We ran r2SCAN+rVV10 on RbCu₂TaTe₄ [Ama2] and found that its electrons per atom (filled shells, Rb 4p) is 6.0, its band centre from the valence band top (filled shells, Rb 4p) is -11.59 eV, its electrons per atom (filled shells, Cu 3d) is 9.8, its band centre from the valence band top (filled shells, Cu 3d) is -2.54 eV, its electrons per atom (filled shells, Ta 5d) is 4.0 and its band centre from the valence band top (filled shells, Ta 5d) is -2.61 eV.
We ran r2SCAN on LaPd₂Ge [Pnma] and found that its electrons per atom (filled shells, Ge 4s) is 1.4, its band centre from the Fermi level (filled shells, Ge 4s) is -9.13 eV, its electrons per atom (filled shells, Ge 4p) is 2.9 and its band centre from the Fermi level (filled shells, Ge 4p) is -3.16 eV.
We ran r2SCAN on Sr2CeHfO6 [P21/c] and found that its electrons per atom (filled shells, O 2p) is 5.0 and its band centre from the valence band top (filled shells, O 2p) is -1.38 eV.
When La6PtTe2 [P-62m] is calculated with r2SCAN+rVV10, the electrons per atom (filled shells, La 5d) is 2.3, the band centre from the Fermi level (filled shells, La 5d) is -1.75 eV, the electrons per atom (filled shells, La 4f) is 0.1, the band centre from the Fermi level (filled shells, La 4f) is -1.60 eV, the electrons per atom (filled shells, Pt 5d) is 8.8 and the band centre from the Fermi level (filled shells, Pt 5d) is -3.62 eV.
When Y₄CTe [C2/c] is calculated with r2SCAN, the electrons per atom (filled shells, Y 4d) is 2.0, the electrons per atom (filled shells, C 2p) is 3.3, the band centre from the Fermi level (filled shells, C 2p) is -2.26 eV, the electrons per atom (filled shells, Te 5s) is 1.6, the band centre from the Fermi level (filled shells, Te 5s) is -12.47 eV and the electrons per atom (filled shells, Te 5p) is 4.5.
We ran r2SCAN+U on CuMnIrO6 [P-1] and found that its electrons per atom (filled shells, Cu 3d) is 9.2, its band centre from the valence band top (filled shells, Cu 3d) is -3.72 eV, its electrons per atom (filled shells, Mn 3d) is 4.8, its band centre from the valence band top (filled shells, Mn 3d) is -4.45 eV, its electrons per atom (filled shells, Ir 5d) is 6.1 and its band centre from the valence band top (filled shells, Ir 5d) is -4.96 eV.
When La₆AgAl₂ [Immm] is calculated with r2SCAN, the electrons per atom (filled shells, La 5d) is 2.2, the band centre from the Fermi level (filled shells, La 5d) is -1.10 eV, the electrons per atom (filled shells, La 4f) is 0.1, the band centre from the Fermi level (filled shells, La 4f) is -0.76 eV, the electrons per atom (filled shells, Ag 4d) is 9.7 and the band centre from the Fermi level (filled shells, Ag 4d) is -4.87 eV.
We ran r2SCAN+rVV10 on C34H18O2 [C2] and found that its electrons per atom (filled shells, C 2p) is 2.7, its band centre from the valence band top (filled shells, C 2p) is -4.87 eV, its electrons per atom (filled shells, H 1s) is 0.7, its band centre from the valence band top (filled shells, H 1s) is -5.90 eV, its electrons per atom (filled shells, O 2p) is 4.6 and its band centre from the valence band top (filled shells, O 2p) is -3.79 eV.